First-principles data

## AlGa3In4P8 (Cm), V_P^× (next to 1 Al and 3 In), 32-site supercell, all Δμ = 0 relative to the elemental phases
LDA results
remark: doubtful: it includes the strain energy of another functional's geometry
formation energy: 2.72 eV

## TiNb5Al2C4 (P-3m1), neutral Ti-on-Al antisite, 48-atom cell, from the pure elements
r2SCAN results
formation energy: 0.96 eV

## Ba3Fe3Si2TaO14 (P321), Si_i^×, 46-site supercell, all Δμ = 0 relative to the elemental phases
r²SCAN+rVV10 results
remark: not the ground state
formation energy: -1.53 eV

## Pt7PdGe2Si6 (Pm), neutral Pt vacancy (site 3 of 7), 32-atom cell, from the pure elements
optB88-vdW results
remark: doubtful: it includes the strain energy of another functional's geometry
formation energy: 0.71 eV

## Cs2AgCl3 (Pnma), neutral H interstitial, 48-atom cell, from the pure elements
r2SCAN results
formation energy: 1.55 eV

## Mo2TiSi2C5 (P3m1), V_C^× (site 2 of 5), 40-site supercell, all Δμ = 0 relative to the elemental phases
LDA results
remark: doubtful: it includes the strain energy of another functional's geometry
formation energy: 0.78 eV

## Pt3MnO6 (Cmmm), O_i^×, 30-site supercell, all Δμ = 0 relative to the elemental phases
AM05 results
remark: not the ground state; doubtful: it includes the strain energy of another functional's geometry
formation energy: 2.13 eV

## Cu3RhMg4 (P4/mmm), Mg_Cu^× (site 1 of 3), 32-site supercell, all Δμ = 0 relative to the elemental phases
r2SCAN results
formation energy: 0.34 eV

## La8As4PSe3 (R-3m), neutral As vacancy (site 1 of 2), 32-atom cell, from the pure elements
PBEsol results
formation energy: 3.74 eV

## MoTaS3Te (Pm), V_S^× (site 6 of 6), 24-site supercell, all Δμ = 0 relative to the elemental phases
r²SCAN+rVV10 results
formation energy: 3.31 eV

## GaPd14Mn (P4/mmm), Mn_Pd^× (site 3 of 5), 32-site supercell, all Δμ = 0 relative to the elemental phases
MACE-MPA-0 (machine-learned potential) results
formation energy: -0.92 eV

## CuCaO2 (Cmmm), V_Ca^×, 32-site supercell, all Δμ = 0 relative to the elemental phases
PBEsol results
formation energy: 7.42 eV

## AlZn3Pd4Sr2 (P-4m2), V_Pd^× (site 1 of 3), 30-site supercell, all Δμ = 0 relative to the elemental phases
PBEsol results
formation energy: 1.52 eV

## GaFrP (Immm), Ga_P^×, 30-site supercell, all Δμ = 0 relative to the elemental phases
PBEsol results
formation energy: 1.50 eV

## Al3Rh (P42/mnm), V_Al^× (8-fold site), Rh-rich limit, 32-atom supercell
MS0 results
remark: doubtful: it includes the strain energy of another functional's geometry
formation energy: 1.30 eV

## SnGa2In2O8 (C2/m), V_O^× (next to 3 Ga and 1 In), 39-site supercell, all Δμ = 0 relative to the elemental phases
r²SCAN+rVV10 results
formation energy: 4.56 eV

## Al2Np (Fd-3m), N_i^×, Np-rich limit, 24-atom supercell
r2SCAN results
remark: doubtful: it includes the strain energy of another functional's geometry
formation energy: -0.20 eV

## InNi2Pu2 (P4/mbm), Pu_In^×, 30-site supercell, all Δμ = 0 relative to the elemental phases
PBEsol results
remark: not the ground state
formation energy: 0.57 eV

## In2ZnIr (P63/mmc), V_In^×, 32-site supercell, all Δμ = 0 relative to the elemental phases
HSE06 results
remark: doubtful: it includes the strain energy of another functional's geometry
formation energy: 0.17 eV

## AgMg2O6I (R3), Mg_i^×, 40-site supercell, all Δμ = 0 relative to the elemental phases
PBEsol results
formation energy: -2.96 eV

## Ga6N5Sb (Pm), neutral N vacancy (site 5 of 5), 24-atom cell, from the pure elements
r²SCAN+SOC results
remark: doubtful
formation energy: 2.07 eV

## Pd9TaMg2 (P4/mmm), N_i^×, 24-site supercell, all Δμ = 0 relative to the elemental phases
MS-PBEl results
remark: doubtful: it includes the strain energy of another functional's geometry
formation energy: 1.50 eV

## CaLaNi4Ge2 (P-6m2), neutral Ca-on-La antisite, 32-atom cell, from the pure elements
PET-MAD-S 1.6 (machine-learned potential) results
formation energy: 0.41 eV

## NbTi3ZrN5 (R3m), Zr_Ti^× (site 1 of 3), 40-site supercell, all Δμ = 0 relative to the elemental phases
r2SCAN results
formation energy: 0.11 eV

## MoCo5 (R-3c), neutral Co-on-Mo antisite, 36-atom cell, Mo-rich
SevenNet-0 (machine-learned potential) results
formation energy: 0.63 eV

## Zn2Rh2Ba (I4/mmm), V_Ba^×, 25-site supercell, all Δμ = 0 relative to the elemental phases
HSE06 results
remark: doubtful: it includes the strain energy of another functional's geometry
formation energy: 3.21 eV

## MoTa3 (I4/mmm), Ta_Mo^×, Mo-rich limit, 32-atom supercell
TM results
remark: doubtful: it includes the strain energy of another functional's geometry
formation energy: 0.37 eV

## Cr3Nb2Si (P63/mmc), Cr_Nb^×, 36-site supercell, all Δμ = 0 relative to the elemental phases
LDA results
remark: doubtful: it includes the strain energy of another functional's geometry
formation energy: 1.67 eV

## Zn2HgS2Se (P3m1), V_Se^× (next to 1 Hg and 3 Zn), 36-site supercell, all Δμ = 0 relative to the elemental phases
r2SCAN results
formation energy: 2.25 eV

## GaPd4Ba2Sb3 (P-4m2), Ga_Pd^× (site 2 of 3), 30-site supercell, all Δμ = 0 relative to the elemental phases
PBEsol results
formation energy: 0.47 eV

## V2FeGa (Ama2), neutral V-on-Ga antisite, 32-atom cell, from the pure elements
LDA results
remark: doubtful: it includes the strain energy of another functional's geometry
formation energy: 0.85 eV

## SnGe6Se3Te4 (Cm), V_Se^× (site 1 of 3), 42-site supercell, all Δμ = 0 relative to the elemental phases
MACE-MPA-0 (machine-learned potential) results
remark: doubtful: it includes the strain energy of another functional's geometry
formation energy: 2.19 eV